Calculated properties

ωB97M-V//ωB97X-D3(BJ) predicts that gaseous VF4⁻ (anion of: vanadium tetrafluoride) has a spin multiplicity of the ground state of 3.
ωB97M-V//ωB97X-D3(BJ) predicts that gaseous WClBr4⁻ (anion of: tetrabromochlorotungsten) has a spin multiplicity of the ground state of 3.
ωB97M-V//PBE0-D3(BJ) predicts that gaseous ZrBr2 (remark: a ground state's spin is unsure) has a ground-state spin multiplicity of 3.
ωB97M-V//PBE0-D3(BJ) predicts that gaseous GaCl2 has a ground-state spin multiplicity of 2.
ωB97M-V//ωB97X-D3(BJ) gives gaseous Ni(OH)(acac) (name: (acetylacetonato)(hydroxo)nickel) a spin multiplicity of the ground state of 3.
ωB97M-V//ωB97X-D3(BJ) gives gaseous PtOBr⁻ (anion of: bromooxoplatinum) a spin multiplicity of the ground state of 3.
ωB97M-V//ωB97X-D3(BJ) gives gaseous Ni(NH2)2 (name: diamidonickel) a spin multiplicity of the ground state of 3.
ωB97M-V//ωB97X-D3(BJ) predicts that gaseous Cu(acac)(N2)⁺ (cation of: (acetylacetonato)(dinitrogen)copper) has a spin multiplicity of the ground state of 2.